Calculated properties

Formula	Space group	Method	Average volume per atom [Å³/atom]
MgCdTeS	Cm	r2SCAN	28.6